DFT results

rock-salt SiC
functional: RPBE
remark: doubtful: it includes the strain energy of another functional's geometry
relative total energy (P63mc phase taken as zero): 753.2 meV atom⁻¹

wurtzite ZnS (space group P63mc), started as wurtzite
functional: GGA-PBEsol
relative total energy (P63mc phase taken as zero): 2.16 meV atom⁻¹

MoN (space group P63mc), started as wurtzite
functional: r²SCAN
remark: doubtful: it includes the strain energy of another functional's geometry
relative total energy (P63mc phase taken as zero): 279.1 meV atom⁻¹

NiAs-type MgS (space group P63/mmc)
functional: r2SCAN+D3(BJ)
relative total energy (P63mc phase taken as zero): -34.86 meV atom⁻¹

GaN, started as wurtzite
functional: PBE+D3(BJ)
relative total energy (P63mc phase taken as zero): -269.5 meV atom⁻¹

2H-SnS2 (space group P-3m1)
functional: optB88-vdW
relative total energy (P63mc phase taken as zero): -1.01 meV atom⁻¹

CaGe2 (space group P6/mmm)
functional: DFT-LDA
remark: doubtful: it includes the strain energy of another functional's geometry
relative total energy (P63mc phase taken as zero): 109.0 meV atom⁻¹

ordered ZnS0.5Se0.5 (space group R3m)
functional: optB88-vdW
relative total energy (P63mc phase taken as zero): -2.69 meV atom⁻¹

wurtzite GeC (space group P63mc), started as wurtzite
functional: r²SCAN
relative total energy (P63mc phase taken as zero): 4.00 meV atom⁻¹

rock-salt GaTe
functional: MACE-MPA-0 (machine-learned potential)
remark: doubtful: it includes the strain energy of another functional's geometry
relative total energy (P63mc phase taken as zero): 143.6 meV atom⁻¹